Simulation summary

compound & system & theory & remark & r(Co-H) [Å] & lower end of the Co–Co bond-length range [Å] & largest bond length d(Co–Co) [Å] \\
\hline
bare Co(0001) & surface Co atom (bonded to H and 9 Co; level with the adsorbate-free surface's top heavy atom; one of 2 alike) beside reacted SiHMe3 (split into C3H9Si (on Co) and H (on Co)), coverage 1.19 per nm² & r2SCAN+rVV10 & other products may be lower & 1.73 & 2.40 & 2.50 \\